Calculated properties

Crystal & Space group & System & Theory & Thermoelectric power at 900 K and a carrier density of 1e+18 cm⁻³ [uV/K] & Thermoelectric power at 900 K and a carrier density of 1e+19 cm⁻³ [uV/K] & Thermoelectric power at 900 K and a carrier density of 1e+20 cm⁻³ [uV/K] & Thermoelectric power at 900 K and a carrier density of 1e+21 cm⁻³ [uV/K] \\
\hline
BaTiV$_{2}$O$_{8}$ & C2/m, #12 & n-type carriers & r2SCAN+SOC & -680 & -482 & -286 & -105 \\
BaGeOF$_{4}$ & Pbcm, #57 & n-type carriers & r2SCAN+SOC & -568 & -371 & -185 & -57 \\
SiSeS & Ima2 & electrons & r2SCAN+SOC & -656 & -458 & -263 & -103 \\
TlHg$_{5}$Cl$_{11}$ & C2/m, #12 & n-type carriers & r2SCAN+SOC & -594 & -397 & -206 & -56 \\